At the ωB97M-V//PBE0-D3(BJ) level, the gas-phase reaction MgCpH → MgCp + H (remark: not checked against measurements) shows a BDE at 298 K of 309.3 kJ/mol, a Δ_rG (298 K, 1 bar) of 277 kJ/mol, a Δ_rG (500 K, 1 bar) of 254 kJ/mol and a Δ_rG (700 K, 1 bar) of 231 kJ/mol. At the CCSD(T)//ωB97X-D3(BJ) level, the gas-phase dissociative ionization e⁻ + SiH2Et → SiHEt + H⁺ + 2 e⁻ (remark: not checked against measurements) shows a thermochemical onset at 0 K of 16.50 eV.